DFT results

monoclinic hafnium oxide, yttrium–indium defect pair (Y_Hf–In_Hf) by hybrid DFT (HSE06) => net spin magnetic moment ms at defect charge -2 0 μ_B